Task: estimate the transition-state theory on optB88-vdW//r2SCAN+rVV10 result for the reaction C4H7O2* + H* → C3H8 + CO2* at a full inhibitor layer of butanoic acid (bound by nPrCOOH + OH* → C4H7O2* + H2O; 4.5 per nm²) on a-Al2O3 with an OH site density of 7.2 sites/nm² (cell footprint 1.11 nm²) (remark: r2SCAN+rVV10 missed its lab check on layers' densities and losses; one patch of a glass that a learned potential made; the slab has a lower form; with estimated vibrations).
Answer: log10 of the rate constant of the forward reaction in s⁻¹ (250 °C) -9.4

Q: What does r2SCAN+rVV10 give for the reaction Sc* + 3 F* + 2 CH3OH(g) → Sc vacancy + ScF(OCH3)2(g) + 2 HF(g) at a top Sc atom (originally bonded to 5 F) on ScF3(100) at its fivefold site (1.62 nm² cell) (remark: this method missed its lab check on which materials etch; the vacancy's form may be peculiar to r2SCAN+rVV10)?
A: The overall reaction energy per atom removed is 6.45 eV.

Task: estimate the LDA result for polar orthorhombic ZrO2 (space group Pca2_1) with 6.25% of the cations replaced by In and 6.25% by Ta (zero pressure, single Zr28In2Ta2O64 SQS realization, uniform (no nucleation or domain walls) switching via Pbcm with through-plane O displacement past the cations) (remark: the same calculation in r2SCAN+rVV10 missed its lab check; real films switch at far lower fields).
Answer: intrinsic coercive field from the path's steepest slope (forward) 14.5 MV/cm and intrinsic coercive field from the path's steepest slope (backward) 14.4 MV/cm

Q: What does B3LYP-D4/C-PCM with no outer waters give for [Cu(C3H3NS)(H2O)5]2+ (solvent: water) (octahedral, doublet, ligand bound by 1 ring N; ligand, in any protonation state: thiazole)?
A: The bond length from Cu to the ligand's ring N is 1.982 Å, the shortest bond length from Cu to water is 2.027 Å and the longest bond length from Cu to water is 2.329 Å.